Relaxed structures from a DFT study of interstitial H near the interface of Al2O3 on In0.5Ga0.5As(110)

They can include metastable forms and reference structures, such as a clean host or a free molecule. Learned potentials proposed many of the starting structures, and made any amorphous part.

A periodic cell (Al60As54Ga30H5In24O90, charge -1), relaxed in r2SCAN:
263
Lattice="11.849 0 0 0 12.4576 0 0.4713 -0.3127 30.4117" pbc="T T T"
As 1.684 4.155 0.087
As 1.661 8.246 0.147
As 7.34 8.279 0.162
As 1.618 -0.002 0.304
As 7.796 4.184 0.445
Ga 3.173 6.214 0.537
Ga 9.03 1.94 0.662
Ga 8.878 6.485 0.672
Ga 8.898 10.054 0.724
Ga 2.718 10.317 0.83
As 7.694 12.308 0.764
Ga 2.739 2.114 0.866
H 8.497 12.318 2.049
In 0.195 4.13 2.267
In 5.96 8.115 2.42
In 0.255 8.242 2.367
In 6.015 4.279 2.469
In 0.135 12.369 2.483
As 10.454 2.042 2.627
As 4.458 2.128 2.596
As 10.428 6.212 2.554
As 4.405 10.257 2.601
As 10.413 10.252 2.628
As 4.266 6.172 2.748
In 5.826 12.404 2.675
As 1.63 3.995 4.491
As 7.59 8.231 4.53
As 7.623 4.091 4.569
Ga 8.988 6.176 4.633
As 1.675 8.31 4.561
As 1.698 12.385 4.616
Ga 3.051 2.01 4.652
Ga 8.972 2.016 4.66
Ga 3.057 10.322 4.676
Ga 8.96 10.294 4.653
As 7.579 12.39 4.656
Ga 2.607 6.132 5.267
H 1.552 6.115 6.536
In 0.114 4.102 6.631
In 11.941 8.218 6.639
As 4.409 2.004 6.738
As 10.333 2.011 6.737
In 6.065 4.046 6.686
As 10.318 6.151 6.707
In 6.05 8.225 6.658
As 4.43 10.292 6.737
As 10.324 10.305 6.713
In 11.92 12.386 6.684
As 4.507 6.128 6.798
In 6.01 12.384 6.763
As 1.679 8.21 8.746
As 7.601 -0.092 8.845
Ga 3.022 1.987 8.809
Ga 8.985 1.967 8.816
As 1.664 4.048 8.775
As 7.621 4.036 8.809
Ga 3.059 6.124 8.78
Ga 8.972 6.127 8.783
As 7.621 8.212 8.772
Ga 3.038 10.276 8.794
Ga 8.971 10.298 8.773
As 1.674 12.357 8.776
As 4.427 6.101 10.841
In 6.017 8.175 10.845
In 11.94 8.199 10.823
As 4.434 10.259 10.848
As 10.322 10.275 10.841
In 5.99 -0.096 10.914
As 4.387 1.96 10.893
As 10.325 1.951 10.921
In 6.005 4.017 10.877
In 11.941 4.019 10.878
As 10.339 6.105 10.872
In 11.948 12.343 10.875
Ga 8.873 10.292 12.846
Ga 3.09 6.095 12.879
Ga 8.924 6.064 12.915
As 1.721 8.172 12.885
Ga 3.128 10.236 12.938
As 1.742 12.296 12.944
As 7.517 -0.103 13.041
Ga 3.079 1.942 13.004
Ga 8.943 1.93 13.001
As 1.726 4.024 12.954
As 7.551 4.002 13.006
As 7.582 8.156 12.953
In 11.802 8.164 14.806
As 10.246 10.227 14.838
In 11.874 12.255 14.907
As 10.449 1.945 15.004
In 12.012 4.016 15.046
As 10.326 6.024 14.951
As 4.35 6.088 14.991
As 4.484 10.25 15.044
As 4.432 1.924 15.146
In 5.983 4.016 15.144
In 6.002 8.123 15.063
In 6.174 -0.103 15.355
Ga 2.55 6.333 16.662
Ga 2.755 9.935 16.771
Ga 8.94 10.241 16.919
Ga 2.816 1.948 17.019
As 7.908 3.788 17.005
Ga 8.994 5.989 17.027
As 1.663 12.217 16.981
As 1.066 8.192 17.083
As 7.584 8.039 17.192
Ga 9.59 1.738 17.329
As 1.483 4.153 17.326
As 7.81 -0.064 17.444
H 3.49 9.489 18.208
H 7.167 3.879 18.326
O 3.548 6.665 18.258
O 10.368 10.006 18.282
O 10.776 2.832 18.474
O 3.42 1.47 18.915
O 9.97 5.55 18.857
O 10.496 0.499 19.02
O 4.982 4.122 19.12
Al 11.336 4.444 19.096
Al 11.026 11.361 19.195
Al 2.132 0.157 19.32
Al 3.818 5.377 19.401
Al 3.868 8.007 19.378
Al 7.076 8.481 19.635
O 5.272 9.103 19.59
Al 9.774 9.136 19.729
O 8.088 9.909 19.685
O 0.818 11.206 19.784
O 8.801 7.696 19.886
Al 11.177 1.84 19.967
Al 4.025 2.745 19.983
O 6.305 11.614 20.091
O 2.8 4.155 20.228
O 3.256 11.284 20.219
O 1.125 1.392 20.277
Al 9.013 6.058 20.258
O 2.302 8.388 20.314
O 5.943 2.352 20.425
Al 6.249 4.073 20.371
O 0.706 5.728 20.409
O 4.559 6.646 20.421
Al 4.917 10.643 20.389
O 7.358 5.433 20.521
Al 1.932 10.119 20.545
O 11.313 8.579 20.669
Al 6.334 0.728 20.775
O 10.963 3.627 20.751
O 10.102 10.784 20.761
Al 8.127 11.242 20.759
Al 0.812 7.425 20.878
O 8.069 0.577 21.111
O 6.75 7.988 21.413
Al 1.671 4.657 21.492
Al 5.91 6.401 21.566
O 10.689 1.214 21.689
O 3.559 2.192 21.671
Al 1.872 1.825 21.807
O 5.415 4.584 21.87
O 9.846 5.961 21.877
Al 11.215 9.988 21.969
O 5.245 0.443 22.079
O 5.004 10.214 22.143
Al 9.035 1.446 22.24
O 1.228 9.994 22.163
Al 10.237 4.234 22.254
O 7.784 10.529 22.395
O 1.155 3.242 22.529
O 8.769 3.178 22.614
Al 6.495 9.285 22.57
O 2.633 5.484 22.714
O 0.588 7.114 22.703
O 1.439 0.533 22.966
Al 4.831 2.009 22.997
Al 10.65 7.188 23.002
Al 11.491 0.454 23.066
O 5.184 6.656 23.147
O 10.441 8.917 23.172
Al 4.333 5.078 23.328
O 11.062 11.274 23.299
Al 4.774 11.643 23.261
O 8.962 0.474 23.718
O 11.152 4.42 23.74
Al 1.985 9.703 23.733
O 2.906 8.221 23.843
O 6.468 2.004 23.882
Al 1.975 6.662 23.916
O 4.294 3.461 24.038
Al 7.978 11.424 23.953
Al 7.616 3.337 24.112
O 4.107 0.773 24.165
O 6.164 8.768 24.198
O 3.221 10.939 24.153
O 6.28 11.729 24.194
Al 0.491 3.033 24.323
O 11.203 1.595 24.374
Al 4.543 7.691 24.411
Al 2.364 0.596 24.501
O 6.941 4.796 24.64
O 10.149 6.752 24.628
Al 10.731 10.068 24.595
O 3.618 6.061 24.908
O 0.71 9.711 24.917
O 2.086 2.274 24.956
O 8.876 10.303 24.953
Al 9.526 1.315 25.239
Al 6.021 0.703 25.284
Al 11.257 5.372 25.281
O 8.84 2.957 25.35
O 0.924 6.44 25.396
Al 3.71 2.838 25.581
O 12.12 3.878 25.884
Al 6.569 8.545 25.917
O 7.741 0.508 25.963
Al 3.341 11.073 25.999
O 2.064 -0.16 26.056
O 7.543 7.05 26.073
O 4.834 8.217 26.135
Al 9.294 7.071 26.161
O 5.035 1.851 26.337
Al 6.87 5.35 26.277
O 4.956 11.515 26.305
O 10.785 10.362 26.363
Al 3.793 5.649 26.645
O 3.005 4.027 26.745
O 10.21 5.682 26.767
O 2.534 9.751 26.835
Al 0.662 9.988 26.775
Al 9.001 10.14 26.786
O 10.106 1.457 26.886
O 7.154 9.864 26.928
O 5.39 5.472 27.061
Al 1.195 6.866 27.15
Al 9.007 3.096 27.157
Al 1.343 3.709 27.306
O 9.467 8.413 27.284
O 2.914 7.003 27.427
O 7.753 4.356 27.473
Al 3.749 8.605 27.534
O 12.155 8.321 27.581
Al 7.944 0.387 27.733
Al 5.778 10.782 27.697
O 0.957 1.998 27.826
Al 1.772 0.347 27.856
O 0.751 5.326 27.958
O 0.504 11.486 27.965
O 9.094 11.508 27.976
Al 4.979 1.262 28.089
O 3.42 0.581 28.24
O 6.302 -0.072 28.296
Al 11.1 1.888 28.26
O 8.053 2.04 28.267
O 10.424 3.544 28.319
Al 10.867 5.25 28.365
O 4.758 9.631 28.48
Al 10.674 8.291 28.632
Al 10.734 11.515 28.807
Al 6.967 3.376 28.854
O 5.441 2.632 29.012
O 10.52 6.647 29.356
O 10.703 0.739 29.511
O 10.583 9.847 29.497
H 4.637 5.911 29.728

A periodic cell (Al60As54Ga30H5In24O90, charge -1), relaxed in r2SCAN:
263
Lattice="11.849 0 0 0 12.4576 0 0.4713 -0.3127 30.4117" pbc="T T T"
As 1.639 4.13 0.098
As 1.615 8.254 0.153
As 7.351 8.288 0.158
As 1.592 12.445 0.303
As 7.812 4.177 0.436
Ga 3.077 6.204 0.46
Ga 9.053 1.935 0.667
Ga 8.885 6.489 0.679
Ga 8.919 10.057 0.729
Ga 2.709 10.318 0.819
As 7.712 12.307 0.778
Ga 2.727 2.094 0.856
H 8.518 12.318 2.061
In 0.184 4.126 2.309
In 0.244 8.237 2.407
In 6.016 8.227 2.434
In 6.072 4.157 2.475
As 4.414 6.167 2.549
In 0.136 12.363 2.506
As 10.454 2.037 2.648
As 4.435 2.095 2.597
As 10.41 6.209 2.574
As 10.412 10.246 2.648
As 4.381 10.28 2.605
In 5.854 12.398 2.705
As 1.692 4.066 4.484
As 1.742 8.226 4.549
As 7.601 4.061 4.598
Ga 3.075 6.13 4.632
Ga 8.912 6.171 4.619
As 7.566 8.252 4.562
As 1.679 12.378 4.643
Ga 3.032 2.01 4.671
Ga 9.009 2.013 4.721
Ga 3.037 10.309 4.696
Ga 8.996 10.285 4.712
As 7.608 12.385 4.686
As 4.398 1.994 6.75
As 10.444 2.132 6.733
In 6.017 4.066 6.71
In 0.264 4.391 6.659
H 1.27 6.128 6.7
As 4.402 6.122 6.715
As 10.149 6.143 6.715
In 0.233 7.926 6.666
In 6.003 8.195 6.686
As 10.437 10.174 6.705
As 4.419 10.291 6.748
In 11.858 12.383 6.698
In 6.011 12.379 6.773
Ga 9.007 10.276 8.717
Ga 3.021 1.955 8.831
Ga 9.017 1.976 8.76
As 1.675 4.01 8.842
As 7.584 4.011 8.823
Ga 2.996 6.116 8.758
Ga 8.883 6.12 8.809
As 1.694 8.233 8.814
As 7.585 8.225 8.788
Ga 3.037 10.298 8.815
As 1.652 12.352 8.773
As 7.639 12.358 8.823
As 4.426 6.097 10.801
As 10.303 10.273 10.833
In 6.029 -0.101 10.903
As 4.393 1.932 10.906
As 10.303 1.944 10.912
In 5.984 4.002 10.895
In 11.914 4.008 10.906
As 10.316 6.1 10.865
In 5.995 8.181 10.864
In 11.913 8.201 10.852
As 4.437 10.278 10.861
In 11.934 12.339 10.876
Ga 3.087 6.093 12.848
Ga 8.867 10.289 12.844
Ga 8.916 6.061 12.915
As 1.718 8.17 12.894
Ga 3.119 10.242 12.942
As 1.726 12.293 12.95
Ga 3.071 1.929 13.006
Ga 8.937 1.929 12.998
As 1.726 4.02 12.959
As 7.543 4 13.014
As 7.574 8.154 12.959
As 7.518 -0.105 13.051
In 11.8 8.161 14.816
As 10.242 10.222 14.836
As 10.322 6.022 14.95
In 11.861 12.254 14.911
As 10.446 1.95 15.001
As 4.34 6.088 14.973
As 4.477 10.249 15.049
As 4.424 1.922 15.149
In 5.971 4.017 15.147
In 12.014 4.017 15.05
In 5.994 8.122 15.066
In 6.166 -0.104 15.359
Ga 2.549 6.336 16.656
Ga 2.747 9.935 16.774
Ga 8.938 10.241 16.917
Ga 2.811 1.947 17.019
As 7.901 3.792 17.007
Ga 8.991 5.99 17.024
As 1.654 12.217 16.983
As 1.061 8.189 17.094
As 7.58 8.039 17.191
Ga 9.581 1.747 17.319
As 1.483 4.155 17.331
As 7.809 -0.062 17.445
H 3.485 9.49 18.214
H 7.178 3.878 18.339
O 3.554 6.668 18.25
O 10.368 10.007 18.28
O 10.77 2.832 18.471
O 3.419 1.471 18.915
O 9.969 5.551 18.855
O 10.493 0.498 19.022
O 4.981 4.124 19.116
Al 11.332 4.442 19.089
Al 11.027 11.363 19.191
Al 2.131 0.158 19.319
Al 3.817 5.379 19.394
Al 3.868 8.009 19.372
Al 7.077 8.483 19.631
O 5.272 9.105 19.588
Al 9.774 9.139 19.727
O 8.088 9.912 19.683
O 0.818 11.206 19.786
O 8.802 7.699 19.885
Al 11.175 1.841 19.963
Al 4.025 2.748 19.98
O 6.304 11.616 20.09
O 2.801 4.158 20.227
O 3.256 11.287 20.22
O 1.123 1.394 20.275
Al 9.013 6.061 20.255
O 2.304 8.389 20.314
O 5.942 2.355 20.423
Al 6.25 4.076 20.365
O 0.707 5.733 20.41
O 4.558 6.648 20.417
Al 4.917 10.645 20.386
O 7.357 5.436 20.519
Al 1.933 10.121 20.543
O 10.963 3.629 20.747
O 11.313 8.581 20.67
Al 6.335 0.731 20.77
O 10.102 10.786 20.759
Al 8.129 11.246 20.755
Al 0.814 7.428 20.876
O 8.069 0.58 21.109
O 6.749 7.99 21.41
Al 1.672 4.66 21.488
Al 5.91 6.403 21.56
O 10.689 1.218 21.689
O 3.56 2.195 21.67
Al 1.872 1.829 21.803
O 5.415 4.586 21.866
O 9.846 5.965 21.875
Al 11.215 9.992 21.966
O 5.249 0.448 22.079
O 5.006 10.217 22.142
Al 9.035 1.45 22.238
Al 10.238 4.238 22.248
O 1.228 9.997 22.162
O 7.785 10.533 22.393
O 1.156 3.245 22.527
O 8.769 3.182 22.612
Al 6.496 9.288 22.565
O 2.633 5.486 22.713
O 0.589 7.119 22.703
O 1.44 0.537 22.964
Al 4.832 2.013 22.993
Al 10.65 7.192 22.997
Al 11.492 0.457 23.063
O 5.186 6.658 23.143
O 10.441 8.922 23.171
Al 4.334 5.08 23.322
O 11.062 11.278 23.297
Al 4.777 11.648 23.257
O 8.961 0.477 23.717
O 11.151 4.423 23.736
Al 1.986 9.706 23.729
O 2.908 8.225 23.842
O 6.469 2.009 23.883
Al 1.976 6.666 23.912
Al 7.978 11.427 23.95
O 4.296 3.465 24.037
Al 7.618 3.342 24.11
O 3.222 10.943 24.149
O 4.109 0.778 24.163
O 6.166 8.77 24.195
O 6.28 11.733 24.196
Al 0.491 3.037 24.317
O 11.204 1.598 24.372
Al 4.545 7.693 24.406
Al 2.366 0.601 24.497
O 6.943 4.799 24.641
O 10.15 6.757 24.625
Al 10.731 10.071 24.592
O 3.621 6.065 24.907
O 0.711 9.716 24.915
O 2.086 2.279 24.956
O 8.875 10.306 24.953
Al 9.528 1.319 25.235
Al 6.025 0.711 25.28
O 8.842 2.96 25.348
Al 11.257 5.377 25.274
O 0.926 6.442 25.392
Al 3.712 2.841 25.577
O 12.119 3.882 25.878
Al 6.571 8.55 25.913
O 7.741 0.512 25.963
Al 3.341 11.074 25.992
O 2.07 -0.155 26.054
O 7.545 7.054 26.073
O 4.836 8.221 26.131
Al 9.296 7.076 26.159
O 5.035 1.853 26.336
Al 6.872 5.354 26.277
O 4.953 11.514 26.309
O 10.785 10.362 26.361
Al 3.796 5.653 26.641
O 3.008 4.031 26.743
O 10.213 5.687 26.765
O 2.535 9.753 26.832
Al 0.663 9.99 26.771
Al 9.002 10.143 26.785
O 10.109 1.461 26.883
O 7.154 9.866 26.929
O 5.392 5.479 27.064
Al 1.197 6.868 27.144
Al 9.008 3.098 27.154
Al 1.343 3.712 27.295
O 9.468 8.415 27.286
O 2.916 7.007 27.426
O 7.755 4.358 27.474
Al 3.752 8.608 27.526
O 12.158 8.322 27.578
Al 7.943 0.387 27.732
Al 5.777 10.783 27.698
Al 1.773 0.352 27.847
O 0.958 2.003 27.82
O 0.755 5.327 27.955
O 0.505 11.491 27.958
O 9.096 11.511 27.976
Al 4.979 1.264 28.088
O 3.417 0.59 28.249
O 6.302 -0.071 28.298
Al 11.102 1.893 28.256
O 8.056 2.04 28.264
O 10.425 3.548 28.317
Al 10.87 5.253 28.361
O 4.757 9.629 28.482
Al 10.679 8.293 28.631
Al 10.738 11.518 28.805
Al 6.97 3.374 28.851
O 5.443 2.634 29.012
O 10.52 6.648 29.355
O 10.708 0.744 29.508
O 10.591 9.849 29.495
H 4.596 5.9 29.702

A periodic cell (Al60As54Ga30H5In24O90, charge -1), relaxed in HSE06:
263
Lattice="11.849 0 0 0 12.4576 0 0.4713 -0.3127 30.4117" pbc="T T T"
As 1.614 4.127 0.145
As 1.595 8.244 0.188
As 7.365 8.275 0.18
As 1.615 12.442 0.319
As 7.817 4.157 0.442
Ga 3.064 6.196 0.449
Ga 9.068 1.923 0.659
Ga 8.903 6.473 0.678
Ga 8.944 10.045 0.725
Ga 2.711 10.3 0.845
As 7.736 12.294 0.818
Ga 2.728 2.102 0.891
H 8.542 12.303 2.104
In 0.209 4.123 2.374
In 6.093 4.165 2.497
As 4.418 6.163 2.52
In 0.267 8.223 2.458
In 6.044 8.206 2.461
In 0.156 12.359 2.511
As 10.474 2.026 2.643
As 4.443 2.111 2.627
As 10.433 6.2 2.576
As 10.439 10.244 2.648
As 4.392 10.251 2.625
In 5.821 12.392 2.687
As 1.68 4.09 4.574
As 7.636 4.079 4.613
Ga 3.132 6.13 4.631
As 1.726 8.199 4.627
As 7.603 8.23 4.584
As 1.7 12.375 4.646
Ga 3.04 2.029 4.705
Ga 8.973 1.99 4.66
Ga 9.002 6.168 4.651
Ga 3.045 10.283 4.719
Ga 8.961 10.304 4.657
As 7.56 12.382 4.665
As 4.519 6.124 6.648
As 10.333 1.998 6.721
In 6.064 4.038 6.729
In 0.111 4.086 6.691
As 10.329 6.144 6.725
In 6.053 8.224 6.713
In 11.941 8.216 6.686
As 10.325 10.299 6.703
In 11.921 12.377 6.713
As 4.415 1.996 6.771
H 1.547 6.107 6.819
As 4.435 10.287 6.764
In 6.01 12.377 6.787
Ga 2.564 6.125 8.124
Ga 8.978 1.976 8.814
As 1.619 3.946 8.831
As 7.603 4.039 8.845
Ga 8.96 6.124 8.794
As 7.602 8.203 8.822
As 1.627 8.312 8.794
Ga 3.055 10.304 8.836
Ga 8.967 10.28 8.781
As 1.667 12.354 8.801
Ga 3.038 1.954 8.858
As 7.607 12.361 8.854
As 4.271 6.103 10.618
In 5.997 -0.098 10.93
As 10.316 1.949 10.917
As 4.419 1.967 10.918
In 11.924 4.016 10.935
In 5.925 4.124 10.889
As 10.336 6.105 10.881
In 5.94 8.072 10.876
In 11.922 8.205 10.879
As 4.462 10.25 10.869
As 10.31 10.277 10.857
In 11.935 12.34 10.895
Ga 3.159 6.103 12.782
Ga 8.908 6.071 12.92
As 1.733 8.165 12.899
Ga 3.117 10.243 12.936
Ga 8.851 10.29 12.857
Ga 3.066 1.94 13.002
Ga 8.918 1.941 12.978
As 1.745 4.044 12.966
As 7.527 4.013 12.979
As 7.556 8.155 12.952
As 1.723 12.3 12.96
As 7.506 -0.098 13.059
In 11.815 8.173 14.811
As 10.245 10.225 14.845
As 10.329 6.04 14.947
In 11.852 12.262 14.92
As 10.447 1.968 14.958
In 12.014 4.034 15.032
As 4.333 6.096 14.964
As 4.489 10.257 15.042
As 4.423 1.929 15.147
In 5.953 4.029 15.097
In 5.991 8.122 15.066
In 6.163 -0.094 15.368
Ga 2.546 6.342 16.661
Ga 2.761 9.938 16.764
Ga 8.951 10.249 16.934
Ga 2.807 1.951 17.021
As 7.863 3.837 16.961
Ga 8.982 6.021 17.009
As 1.664 12.219 16.974
As 1.067 8.203 17.09
Ga 9.5 1.817 17.231
As 7.573 8.065 17.195
As 1.456 4.152 17.329
As 7.816 -0.043 17.447
H 3.491 9.49 18.222
H 7.123 3.889 18.281
O 3.549 6.667 18.258
O 10.368 9.991 18.302
O 10.704 2.79 18.444
O 9.944 5.539 18.839
O 3.41 1.478 18.913
Al 11.273 4.389 19.031
O 10.485 0.458 19.069
O 4.981 4.124 19.124
Al 11.032 11.341 19.214
Al 2.123 0.157 19.314
Al 3.818 5.382 19.4
Al 3.868 8.013 19.372
Al 7.075 8.489 19.64
O 5.271 9.109 19.602
O 8.088 9.912 19.702
Al 9.771 9.134 19.75
O 0.829 11.195 19.783
Al 11.155 1.814 19.946
O 8.797 7.695 19.884
Al 4.019 2.75 19.979
O 6.307 11.622 20.098
O 2.806 4.161 20.226
O 3.261 11.29 20.224
O 1.113 1.39 20.266
Al 9.011 6.058 20.251
O 2.311 8.396 20.322
O 5.943 2.361 20.433
Al 6.238 4.082 20.378
O 0.735 5.758 20.442
O 4.564 6.652 20.412
Al 4.92 10.65 20.395
O 7.356 5.432 20.523
Al 1.944 10.123 20.546
O 10.951 3.623 20.707
O 11.308 8.569 20.697
Al 6.34 0.737 20.775
O 10.103 10.763 20.782
Al 8.132 11.248 20.768
Al 0.828 7.438 20.899
O 8.069 0.58 21.124
O 6.75 7.994 21.419
Al 1.679 4.672 21.484
Al 5.908 6.41 21.56
O 10.69 1.235 21.698
O 3.553 2.193 21.664
Al 1.862 1.835 21.787
O 5.411 4.597 21.871
O 9.856 5.963 21.864
Al 11.222 9.981 21.982
O 5.254 0.458 22.083
Al 9.04 1.456 22.242
Al 10.255 4.236 22.224
O 1.234 9.995 22.164
O 5.011 10.23 22.154
O 7.782 10.538 22.407
O 1.152 3.252 22.51
O 8.78 3.188 22.611
Al 6.496 9.294 22.571
O 2.632 5.486 22.724
O 0.598 7.136 22.724
O 1.435 0.55 22.959
Al 4.829 2.021 22.982
Al 10.659 7.193 22.993
Al 11.491 0.461 23.061
O 5.181 6.662 23.141
O 10.45 8.922 23.195
Al 4.329 5.087 23.321
O 11.073 11.28 23.302
Al 4.783 11.662 23.265
O 8.969 0.484 23.72
O 11.159 4.423 23.717
Al 1.986 9.712 23.732
O 6.473 2.026 23.875
Al 1.98 6.671 23.916
O 2.91 8.233 23.855
O 4.3 3.469 24.029
Al 7.982 11.437 23.957
Al 7.633 3.352 24.105
O 3.213 10.962 24.144
O 4.11 0.791 24.158
O 6.169 8.766 24.197
O 6.286 11.753 24.203
Al 0.494 3.037 24.294
O 11.208 1.602 24.368
Al 4.547 7.693 24.405
Al 2.368 0.601 24.485
O 6.955 4.798 24.649
O 10.149 6.745 24.615
Al 10.74 10.081 24.601
O 2.087 2.281 24.945
O 3.623 6.069 24.905
O 0.718 9.733 24.923
O 8.889 10.328 24.96
Al 9.538 1.331 25.229
Al 6.05 0.751 25.256
O 8.847 2.965 25.349
Al 11.261 5.375 25.257
O 0.929 6.438 25.392
Al 3.714 2.835 25.561
O 12.12 3.881 25.853
Al 6.575 8.534 25.913
O 2.069 -0.146 26.046
O 7.747 0.53 25.956
Al 3.332 11.078 25.989
O 7.55 7.042 26.076
Al 9.3 7.064 26.148
O 4.843 8.205 26.127
O 5.034 1.845 26.326
Al 6.874 5.343 26.283
O 4.943 11.483 26.308
O 10.792 10.35 26.375
Al 3.8 5.653 26.637
O 3.012 4.027 26.728
O 10.223 5.681 26.752
O 2.537 9.753 26.83
Al 0.67 9.984 26.775
Al 9.006 10.133 26.784
O 10.114 1.462 26.876
O 7.161 9.85 26.923
O 5.392 5.47 27.06
Al 1.201 6.858 27.139
Al 9.007 3.086 27.155
Al 1.343 3.706 27.256
O 9.472 8.403 27.273
O 2.917 7.006 27.423
O 7.749 4.338 27.479
Al 3.757 8.606 27.511
O 12.167 8.313 27.578
Al 7.941 0.379 27.719
Al 5.776 10.765 27.684
Al 1.775 0.357 27.832
O 0.961 2.01 27.815
O 0.764 5.311 27.943
O 0.514 11.494 27.956
O 9.094 11.507 27.966
Al 4.978 1.242 28.072
O 3.414 0.581 28.245
Al 11.105 1.893 28.248
O 6.303 -0.089 28.282
O 8.068 2.023 28.27
O 10.424 3.545 28.31
Al 10.879 5.246 28.343
O 4.767 9.608 28.475
Al 10.682 8.283 28.617
Al 10.739 11.514 28.783
Al 6.976 3.347 28.853
O 5.455 2.603 29.002
O 10.524 6.636 29.34
O 10.708 0.739 29.495
O 10.588 9.844 29.477
H 4.561 5.89 29.668
